Formula  Space group  Functional  Mass per unit volume [g cm⁻³]  Decomposition energy (negative if stable) [meV per atom]  Crystal binding energy relative to isolated atoms [eV per atom]
BaSr2MgSi2O8  P-3m1  r2SCAN meta-GGA  4.71  -16  6.08